{"formula": "Si vacancy with added 4 H near the interface of SiO2 on Si(001) (model 3)", "case": "z = 3.4 Å into Si, with z = 0 at interface 1", "xc": "r2SCAN meta-GGA", "remark": "one site in one model; includes a wider rearrangement of the stack; not checked against measurements", "binding energy (positive if bound) relative to 4 free H atoms (Fermi level at the CBM of Si) [eV]": 11.93}